Formula, Space group, Theory, Cell volume per atom [A^3/atom]
C17H16N2O4S, P-1, r2SCAN+rVV10, 9